First-principles data

hydroxylated m-ZrO2(-111) with 4.5 bridging OH groups per nm², reaction (O)2Zr(C5H5)(NMe2)* + H2O → (O)2Zr(C5H5)(OH)* + HNMe2 (co-reactant's ligand exchange; following O-H* + ZrCp(NMe2)3 → O-Zr(C5H5)(NMe2)2* + HNMe2 and then O-H* + O-Zr(C5H5)(NMe2)2* → (O)2Zr(C5H5)(NMe2)* + HNMe2; the grafted Zr is bonded to three O of the surface), slab model with a 1.33 nm² lateral cell / ωB97M-V//r2SCAN+rVV10 (remark: not checked against measurements) / E_ads before reaction (negative = bound) -1.12 eV / energy change on going from the separated reactants to the separated products -0.30 eV / overall reaction energy at the best site found, separated reactants to separated products -0.59 eV / E_rxn with the gaseous product still adsorbed, relative to the separated reactants -1.71 eV / energy required to desorb the gaseous product 1.41 eV
β-Si3N4(0001) with 6.0 NH2 and 6.0 NH per nm², reaction N-AlCl2* + NH3 → N-AlCl(NH2)* + HCl (co-reactant's ligand exchange; following N-H* + AlCl3 → N-AlCl2* + HCl; the grafted Al is bonded to one N and two NH2 of the surface), 1.50 nm² cell / ωB97M-V//r2SCAN+rVV10 (remark: not checked against measurements) / E_ads before reaction (negative = bound) -0.43 eV / energy change on going from the separated reactants to the separated products 1.27 eV / overall reaction energy at the best site found, separated reactants to separated products 0.94 eV / E_rxn with the gaseous product still adsorbed, relative to the separated reactants 0.03 eV / energy required to desorb the gaseous product 1.24 eV
chlorine-covered silicon (001)-2×1 surface with its in-plane lattice parameter changed by +3.0%, reaction SiCl2(g) + Cl* → SiCl3* (insertion in a surface bond) at a surface Si atom, slab model with a 2.51 nm² lateral cell / r2SCAN+rVV10 (remark: not checked against measurements) / E_ads before reaction (negative = bound) -0.27 eV / overall reaction energy, from the separated reactants to the product -1.84 eV
silanol-terminated SiO2(101) in the α-cristobalite structure, α_OH = 4.9 OH/nm² (single silanols only), reaction O-Hf(C5H5)(NMe2)2* + H → O-Hf(C5H5)(NMe2)(NMeCH2)* + H2 (hydrogen abstraction by a radical; following O-H* + HfCp(NMe2)3 → O-Hf(C5H5)(NMe2)2* + HNMe2; the grafted Hf is bonded to one O of the surface), slab model with a 1.63 nm² lateral cell / rev-vdW-DF2//r2SCAN+rVV10 (remark: not checked against measurements) / E_ads before reaction (negative = bound) -0.11 eV / energy change on going from the separated reactants to the separated products -0.79 eV / E_rxn with the gaseous product still adsorbed, relative to the separated reactants -0.84 eV / energy required to desorb the gaseous product 0.05 eV
clean (001)-oriented slab of monoclinic HfO2, etch step SOCl2(g) → Cl (on 2 Hf) + SOCl (on 2 Hf and 1 O) (SOCl2 breaking its S-Cl bond), periodic surface cell, 1.06 nm² in area / ωB97M-V//r2SCAN+rVV10 (remark: not checked against measurements; the surface is metastable, as it has a lower form) / E_ads before reaction (negative = bound) -1.46 eV / reaction energy ΔE_r from the isolated reactants to the product -3.50 eV
hydroxylated bixbyite In2O3(111) with 3.4×10¹⁴ cm⁻² bridging OH groups, reaction O-H* + SiH(NMe2)3 → O-SiH(NMe2)2* + HNMe2 (first ligand exchange), slab model with a 1.78 nm² lateral cell / RPBE//r2SCAN+rVV10 (remark: not checked against measurements) / E_ads before reaction (negative = bound) 0.57 eV / energy change on going from the separated reactants to the separated products -0.29 eV / overall reaction energy at the best site found, separated reactants to separated products -0.45 eV / E_rxn with the gaseous product still adsorbed, relative to the separated reactants -0.09 eV / energy required to desorb the gaseous product -0.19 eV
amorphous-phase Al2O3 with a clean, unfunctionalized surface, etch step HBr(g) → Br (on 1 Al) + H (on 1 O) (HBr splitting its H-Br bond, starting over Al and O), simulation box with 1.11 nm² in-plane area / rev-vdW-DF2//r2SCAN+rVV10 (remark: not checked against measurements; one patch of a glass that a learned potential made) / adsorption energy E_ads before reaction (negative = exothermic) -0.55 eV / energy of the product state with respect to the non-interacting reactants -2.20 eV
bare Rh(111) surface, reaction TiCl4 → TiCl3* + Cl* (dissociative adsorption), slab model with a 0.99 nm² lateral cell / RPBE//r2SCAN+rVV10 (remark: not checked against measurements; its electronic state is in doubt; r2SCAN+rVV10's magnetism here may be an artefact) / E_ads before reaction (negative = bound) -0.25 eV / overall reaction energy, from the separated reactants to the product -0.60 eV
otherwise H-covered Si(001)-2×1, reaction SiH3CH3(g) → SiH3* + CH3* (dissociative adsorption; SiH3 goes to the Ge atom and CH3 to the Si atom) at the two atoms of one dimer (bare Si and bare Ge), 2.36 nm² cell / HSE06-D3(BJ)//r2SCAN+rVV10 (remark: not checked against measurements) / E_ads before reaction (negative = bound) -0.66 eV / overall reaction energy, from the separated reactants to the product -2.31 eV
H-passivated Si(001)-(2×1) with one C atom immediately below the reaction site, reaction PH3(g) + H* → PH2* + H2(g) (exchange with a surface group; the two bonds swap partners) at a surface Si atom, slab model with a 2.36 nm² lateral cell / r2SCAN+rVV10 (remark: not checked against measurements) / E_ads before reaction (negative = bound) -0.20 eV / energy change on going from the separated reactants to the separated products -0.23 eV / E_rxn with the gaseous product still adsorbed, relative to the separated reactants -0.26 eV / energy required to desorb the gaseous product 0.02 eV
amorphous InGaZnO4 with 6.9×10¹⁴ OH/cm², reaction O-SnBr3* + H2O → O-SnBr2(OH)* + HBr (co-reactant's ligand exchange; following O-H* + SnBr4 → O-SnBr3* + HBr; the grafted Sn is bonded to two O of the surface), slab model with a 1.16 nm² lateral cell / rev-vdW-DF2//r2SCAN+rVV10 (remark: not checked against measurements; one patch of a glass that a learned potential made) / E_ads before reaction (negative = bound) -0.87 eV / energy change on going from the separated reactants to the separated products 1.08 eV / overall reaction energy at the best site found, separated reactants to separated products 0.30 eV / E_rxn with the gaseous product still adsorbed, relative to the separated reactants 0.75 eV / energy required to desorb the gaseous product 0.33 eV
hydroxylated rutile SnO2(110) at terminal and bridging OH coverages of 4.7 and 4.7 per nm², reaction O-H* + InEt3 → O-InEt2* + C2H6 (first ligand exchange), slab model with a 1.29 nm² lateral cell / HSE06-D3(BJ)//r2SCAN+rVV10 (remark: not checked against measurements; other bonds change too; sensitive to the slab's thickness) / E_ads before reaction (negative = bound) -1.06 eV / energy change on going from the separated reactants to the separated products -2.19 eV / E_rxn with the gaseous product still adsorbed, relative to the separated reactants -2.48 eV / energy required to desorb the gaseous product 0.29 eV
bare GaAs(001)-β2(2×4), reaction H2(g) → H* + H* (dissociative adsorption) at the two atoms of one dimer (bare As and bare As), at a top dimer, A_cell = 2.55 nm² / RPBE//r2SCAN+rVV10 (remark: not checked against measurements) / E_ads before reaction (negative = bound) 0.06 eV / overall reaction energy, from the separated reactants to the product 1.12 eV
bare Ru(0001) surface, etch step HCl(g) → Cl (on 3 Ru) + H (on 3 Ru) (HCl breaking its H-Cl bond), periodic surface cell, 1.01 nm² in area / RPBE//r2SCAN+rVV10 (remark: not checked against measurements) / E_ads before reaction (negative = bound) 0.14 eV / reaction energy ΔE_r from the isolated reactants to the product -1.54 eV
diamond(111), with one H on each top C atom, reaction C-H* + HfCl4 → C-HfCl3* + HCl (ligand exchange on a hydrogen-ended surface), slab model with a 0.88 nm² lateral cell / rev-vdW-DF2//r2SCAN+rVV10 (remark: not checked against measurements) / E_ads before reaction (negative = bound) -0.34 eV / energy change on going from the separated reactants to the separated products 2.43 eV / E_rxn with the gaseous product still adsorbed, relative to the separated reactants 2.21 eV / energy required to desorb the gaseous product 0.22 eV
clean germanium (001) surface with a 2×1 reconstruction, reaction AsH3(g) → AsH2* + H* (dissociative adsorption; AsH2 goes to the Ga atom and H to the Ge atom) at the two atoms of one dimer (bare Ge and bare Ga), slab model with a 2.56 nm² lateral cell / HSE06-D3(BJ)//r2SCAN+rVV10 (remark: not checked against measurements; the adsorbed state is at another site) / E_ads before reaction (negative = bound) -0.89 eV
Ge(001)-(2×1) with all other surface sites capped by H, reaction SiH2Cl2(g) → SiH2Cl* + Cl* (dissociative adsorption) at the two atoms of one dimer (bare Ge and bare Ge), slab model with a 2.56 nm² lateral cell / r2SCAN+rVV10 (remark: not checked against measurements) / E_ads before reaction (negative = bound) -0.41 eV / overall reaction energy, from the separated reactants to the product -1.60 eV
bare AlN(10-10), etch step *AlCl2 + Cl2(g) → *AlCl2-Cl + Cl (on 1 Al and 1 N) (Cl2 splitting its Cl-Cl bond; once the site has reacted with 2 Cl2), 0.93 nm² cell / rev-vdW-DF2//r2SCAN+rVV10 (remark: not checked against measurements) / E_ads before reaction (negative = bound) -1.19 eV
α-AlF3(01-12), 5c site, ligand transfer F* + GaCl3 → Cl* + GaFCl2, which hands Cl to a top Al atom (originally bonded to 5 F), periodic surface cell, 1.92 nm² in area / r2SCAN+rVV10 (remark: not checked against measurements) / E_ads before reaction (negative = bound) -1.92 eV
(110)-oriented rutile TiO2 whose chlorinated surface holds 2.6 terminal and 2.6 bridging Cl ligands per square nanometre, etch step *TiCl2 + HCl(g) → *TiCl2-Cl + H (on 1 O) (HCl splitting its H-Cl bond), reactant geometry around one Ti of the site: r(Ti-O) = 1.83, 1.84, 1.96, 2.01 Å, r(Ti-Cl) = 2.47, 2.50 Å, in-plane cell area 1.15 nm² / r2SCAN+rVV10 (remark: not checked against measurements; includes the strain of a crowded layer; sensitive to the slab's thickness) / E_ads before reaction (negative = bound) -0.68 eV